Simulation summary

Formula	Space group	Theory	Result
6H-perovskite Ba<sub>3</sub>GdRu<sub>2</sub>O<sub>9</sub>	-	r2SCAN	number of electrons in occupied 4d states per Ru atom 5.7; DOS-weighted average of E − E<sub>VBM</sub> over occupied Ru 4d states -4.33 eV; number of electrons in occupied 2p states per O atom 5.0; DOS-weighted average of E − E<sub>VBM</sub> over occupied O 2p states -3.34 eV
Bi<sub>2</sub>(SO<sub>4</sub>)<sub>3</sub>	R-3	r2SCAN	effective mass of holes in the a–b plane 9.2 m₀; hole mass parallel to the c-axis 25 m₀
Mn<sub>3</sub>In<sub>4</sub>Cl<sub>10</sub> (manganese indium chloride)	I4/mmm	r²SCAN+U+rVV10	in-plane (ab) electron effective mass 0.41 m₀; effective electron mass in the c direction 20 m₀
K<sub>3</sub>U<sub>3</sub>VSe<sub>8</sub> (potassium uranium vanadium selenide)	R-3m	r²SCAN+rVV10	E<sub>f</sub> -1.52 eV/atom